At the PET-MAD-S 1.6+D3(BJ) (machine-learned potential) level, Rb8S3Se (space group Pm-3m) shows a bulk modulus B of 18 GPa.